Calculated properties

Within hybrid DFT (HSE06), AuCaSb [P63mc, No. 186] (remark: doubtful: it includes the strain energy of another functional's geometry) is found to have an E_form of -0.88 eV atom⁻¹.